* LiCuF4 (space group Cmmm): r2SCAN density 3.92 g/cm³, energy above competing phases 9 meV/atom, cohesive energy 3.68 eV/atom